First-principles data

With DFT-LDA, we obtain for Zr<sub>3</sub>Sc<sub>2</sub>Zn (P4/mmm, no. 123) a density of states N(E) averaged over approximately E<sub>F</sub> ± 0.2 eV of 1.064 states/eV per atom.